First-principles data

Within r²SCAN, Al3Pt2La (20-21) (P6/mmm, hexagonal) is found to have a work function of 3.77 eV.